Calculated properties

hexagonal AuScGe (P6_3mc, hexagonal), r2SCAN-relaxed structure / hybrid DFT (HSE06) (remark: its Fermi surface is small, so slight doping could change this greatly) / ballistic-limit conductance per cross-sectional area, current crossing the (0001) plane: 0.0345 ×10¹⁵ S/m² / ballistic-limit conductance per cross-sectional area, current crossing the (10-10) plane: 0.0469 ×10¹⁵ S/m² / ballistic-limit conductance per cross-sectional area, current crossing the (11-20) plane: 0.0483 ×10¹⁵ S/m² / ballistic-limit conductance per cross-sectional area, current crossing the (10-11) plane: 0.0454 ×10¹⁵ S/m²
otherwise bare Si(001)-2×1 surface with a full top layer of Ge atoms, reaction In (adatom) + Ge (top layer) → In (top layer) + Ge (adatom) (an adatom's exchange into the top layer), surface cell area 2.36 nm² / rev-vdW-DF2//r2SCAN+rVV10 (remark: not checked against measurements) / E_rxn: 1.05 eV / reaction energy to the product at the most stable site found: 0.78 eV
aqueous oxidation of the Si-Si bond of Si(SiH3)2(OH)-SiH3 (a cluster model of silicon) by H2O2 with F⁻, 3 extra explicit H2O, preassociated etchant at 1 mol/L, multistep oxidation / LC-ωPBE-D3(BJ)/SMD//B3LYP-D4 (remark: this method missed its lab check) / Gibbs energy change ΔG for forming the prereaction complex from the separated reactants at 25 °C: 6.8 kJ/mol / ΔG_TS1 referenced to the separate reactants (Si–O bond making and H transfer, T = 25 °C): 67.8 kJ/mol / ΔG (separated reactants → intermediate, bond uncleaved, T = 25 °C): 66.6 kJ/mol / TS2 free energy relative to the sum of the isolated reactants (Si-O forms as Si-Si and O-O break with H transfer, T = 25 °C): 98.6 kJ/mol / Gibbs energy ΔG of the post-reactive complex relative to the reactants at infinite separation (25 °C): -490.6 kJ/mol
reaction Rh(EtCp)(CO)* → Rh(EtCp)* + CO* on Rh(111) / harmonic transition-state theory on optB88-vdW//rev-vdW-DF2 (remark: the same calculation in rev-vdW-DF2 missed its lab check on barriers) / 200 °C forward rate constant, log10(k/s⁻¹): 11.6 / 300 °C forward rate constant, log10(k/s⁻¹): 11.8 / 400 °C forward rate constant, log10(k/s⁻¹): 12.0 / log10 of the reverse rate coefficient in s⁻¹ per surface site at 300 °C, for unit coverages of the reacting species: 11.4
clean (110) facet of W, reaction Hf(NMe2)4 → Hf(NMe2)3* + NMe2* (Hf(NMe2)4 = tetrakis(dimethylamido)hafnium) at a full inhibitor layer of bis(dimethylamino)dimethylsilane (bound by SiMe2(NMe2)2 → SiC4H12N* + C2H6N*; 1.3 per nm²), cell footprint 1.48 nm², gas pressure set to 10 Pa / transition-state theory on rev-vdW-DF2//r2SCAN+rVV10 (remark: not checked against measurements; an unconfirmed saddle; the inhibitors move aside, over an unknown barrier; with estimated vibrations) / decadic logarithm of the rate coefficient in s⁻¹ for reaction out of the adsorbed state at 250 °C: -13.5
tetragonal Al3Zr (zirconium trialuminide) (I4/mmm, tetragonal), W_Al center, Al site (4c) in the ZrAl3-type structure / DFT-PBEsol (remark: not checked against measurements) / formation energy above that of the most favorable W site, at the Al-rich extreme where the formation energy of a native defect falls to zero: 2.48 eV / formation energy above that of the most favorable W site, at the Zr-rich extreme where the formation energy of a native defect falls to zero: 0.11 eV / ΔE_f relative to the most stable W site (midpoint chemical potentials): 0.74 eV
substitutional F on the O site in amorphous In-Zn-O (In:Zn = 1:2), at the oxygen position bound to zinc at 1.92, 1.99 and 2.08 Å and to indium at 2.10 Å before defect formation / HISS (remark: a learned potential made the glass; not checked against measurements; one site in one model; a lower form of another sort isn't counted) / (-/+) charge transition level below the CBM: -0.70 eV
loss of one Br atom from adsorbed CH3Br to the N/Ti-terminated TiN(100) surface, leaving CH3* and Br* / harmonic transition-state theory on optB88-vdW//rev-vdW-DF2 (remark: the same calculation in rev-vdW-DF2 missed its lab check on barriers) / 200 °C forward rate constant, log10(k/s⁻¹): 11.1 / 300 °C forward rate constant, log10(k/s⁻¹): 11.5 / 400 °C forward rate constant, log10(k/s⁻¹): 11.8 / log10 of the reverse rate coefficient in s⁻¹ per surface site at 300 °C, for unit coverages of the reacting species: -2.9 / log10 of the reactive sticking probability at 300 °C: 0.0
an isolated pair of neutral B and Hf atoms, lowest electronic state found, head-on collision, by centre-of-mass energy / scalar-relativistic LDA (remark: not checked against measurements; lacks spin-orbit coupling, which matters here) / minimum internuclear distance at a collision energy of 1 eV: 1.460 angstrom / minimum internuclear distance at a collision energy of 3 eV: 1.386 angstrom / minimum internuclear distance at a collision energy of 10 eV: 1.231 angstrom / minimum internuclear distance at a collision energy of 30 eV: 1.036 angstrom / minimum internuclear distance at a collision energy of 100 eV: 0.812 angstrom / minimum internuclear distance at a collision energy of 300 eV: 0.607 angstrom
ZrO2:Y (Pca2₁, 6.25% cation-site substitution, 1.56% of O sites vacant for charge balance), (111)-oriented film at -3% epitaxial strain, biaxial, one Zr30Y2O63 special quasirandom structure, uniform switching through the t-phase / r2SCAN+rVV10 / mean anion shift relative to the cation sublattice: 0.527 angstrom / Z* of an anion averaged over its travel: -1.98 e
polar orthorhombic (Pca21) HfO2 with Si on 3.12% of the cation sites and uncompensated vacancies on 3.12% of the O sites, stress-free, one quasi-random Hf31SiO62 cell, uniform polarization reversal through the tetragonal structure / r2SCAN+rVV10 (remark: the tetragonal structure is distorted) / mean anion shift relative to the cation sublattice: 0.560 angstrom / Z* of an anion averaged over its travel: -1.93 e
scission of CH3C(CH3)O* into CH3CCH3* and O* on γ-TiAl(110) terminated by Al / rev-vdW-DF2 (remark: this method missed its lab check) / intrinsic activation energy of the surface step, from the adsorbed reactant: 0.24 eV / E_a,app (from the gas-phase reactant): -1.33 eV
TiC(100)-supported Ag_6 cluster (bare support), no reaction with the surface / RPBE (remark: the same calculation in r2SCAN+rVV10 missed its lab check) / energy of the heaped or upright form less the flat-lying form: -0.47 eV
isolated system of one neutral chromium atom and one neutral osmium atom, energies in the center-of-mass system, collision at zero impact parameter, lowest state found / scalar-relativistic r2SCAN (remark: not checked against measurements) / minimum internuclear distance at a collision energy of 300 eV: 0.844 angstrom / minimum internuclear distance at a collision energy of 1000 eV: 0.636 angstrom / minimum internuclear distance at a collision energy of 3000 eV: 0.4587 angstrom
Be-doped Al0.67Sc0.33N in the planar-constrained layered hexagonal phase (18.8% cation substitution, compensating vacancies at 6.25% of N sites), fully relaxed Al23Sc16Be9N45 supercell, one special quasi-random structure / HSE06 on r2SCAN+rVV10 geometries (remark: not checked against measurements) / energy difference from the wurtzite phase, E − E_wurtzite: 77.7 meV per formula unit
baddeleyite-type hafnium oxide, Ag_i center / hybrid DFT (HSE06) (remark: a further charge may be stable; a lower state may be missing; the carriers may be the host's own; a charge may not be stable; this method missed its lab check) / q_min (lowest stable charge state): -1 e
pristine (001) facet of monoclinic-phase WO3, ordered monolayer of the thiol C18H38S (R-SH → RS* + H*, R = octadecyl, H* on a surface anion) / BEEF-vdW on rev-vdW-DF2 geometries (remark: not checked against measurements; a small difference, which magnifies errors; at one density or more, protons moved, so the layer isn't quite the equation's product) / incremental reaction energy per added molecule (1.84 → 3.69 nm⁻², negative if exothermic): -1.8 eV
Cl at the Σ7 (321)[-111] symmetric tilt grain boundary in bcc Mo, 1.08 solute atoms per nm² / DFT-PBEsol (remark: the same calculation in r2SCAN missed its lab check) / min. E_seg, E(most stable segregation site) − E(most stable site in bulk Mo): -1.96 eV
Al(CH3)Cl2_ads on nickel (111) / RPBE//rev-vdW-DF2 (remark: the same calculation in rev-vdW-DF2 missed its lab check; a bond is so stretched that an adsorbate may be little more than its pieces; some starts fell apart, so it may be short-lived) / binding energy to the surface (negative if bound): -0.52 eV / formation energy ΔE_f with respect to solid aluminum and gaseous CH4, HCl and H2: -1.94 eV
otherwise clean GaN(10-10) surface, reaction Ga(CH3)2* + H* → GaCH3* + CH4(g) (elimination from an adsorbed fragment; the group's CH3 leaves with the other site's H) at two bonded surface atoms (Ga-H and N-Ga(CH3)2), surface cell area 1.32 nm² / transition-state theory on RPBE//r2SCAN+rVV10 (remark: not checked against measurements) / log10 of the rate constant in s⁻¹ at 700 °C: 2.9 / log10 of the rate constant in s⁻¹ at 900 °C: 4.7 / log10 of the rate constant in s⁻¹ at 1100 °C: 6.0
ZrO2:Ba (Pca2₁, 3.12% cation-site substitution, 1.56% of O sites vacant for charge balance), (111) thin film, +1% epitaxial strain, one Zr31BaO63 SQS supercell, lowest unconstrained path found for ferroelectric switching of 32 f.u. / DFT (r2SCAN) (remark: not checked against measurements) / polarization switching barrier: 41.9 meV per formula unit
amorphous In-Zn mixed oxide with a molar In-to-Zn ratio of 1:3, O atom (bonded to 4 Zn; 2.69 Å from the defect) at an O vacancy holding one H (charge +1; as H on metal; the missing O was bonded to 1 In and 3 Zn; nearest metals Zn at 1.7 Å, In at 2.1 Å, Zn at 2.2 Å, Zn at 2.5 Å and Zn at 3.1 Å) / HSE06 on r2SCAN geometries (remark: such values missed their lab check; a learned potential made the glass) / ¹⁷O NMR quadrupolar coupling parameter C_Q: 1.56 MHz
polar Pca2₁ phase of ZrO2 with 6.25 cat.% La and 6.25 cat.% Nb, (001) layer biaxially strained by -2%, one Zr28La2Nb2O64 quasirandom cell, no configurational averaging / DFT (LDA) (remark: not checked against measurements) / lattice constant a: 5.126 angstrom / cell parameter b: 4.951 angstrom / lattice constant c: 5.145 angstrom
cubic RhSi (rhodium silicide) (P2_13, cubic), substitutional C (C_Si) in the off-centre configuration / r2SCAN + defect scattering theory (remark: not checked against measurements; only the initial slope, as a whole at.% may add far less) / Δρ_0/c in the dilute limit: 95.6 μΩ cm per at.%